Computed values

compound; system; functional; remark; Ti–H bond length [Å]; length of the shortest titanium–titanium bond [Å]; upper end of the Ti–Ti bond-length range [Å]; Ti–N(ads) bond length [Å]
bare Ti(0001); "surface Ti atom (bonded to H and 9 Ti, and to N of the adsorbate; 0.1 Å above the adsorbate-free surface's top heavy atom) beside the adsorbed product of the step NH3 → NH2* + H* (NH3 dissociates at a bond to H), coverage 0.84 per nm²"; r²SCAN+rVV10; the product may have lower forms; 1.98; 2.82; 2.97; 2.17